{"compound": "Fe5 Mn1 Tl4", "space_group": "P4/mmm", "method": "HSE06", "remark": "doubtful: the cell isn't fully relaxed", "atomic volume [Å³ per atom]": 19.0}
{"compound": "Au1 In1 Pd1", "space_group": "I4mm", "system": "-1.5% [001] uniaxial strain", "method": "r²SCAN", "atomic volume [Å³ per atom]": 17.7}
{"compound": "disodium cyanamide (Na2CN2)", "space_group": "C2/m", "method": "SCAN0", "calculated band gap [eV]": 5.14}
{"compound": "Ni1 Pd1 Sn4", "space_group": "P4/mmm", "method": "HSE06", "DOS near E_F (about ±0.2 eV) [states/eV per atom]": 0.303}